Calculated properties

At the PBE level, rhombohedral BaSc2B2O7 [R32] shows a heat of formation of -2.99 eV atom⁻¹.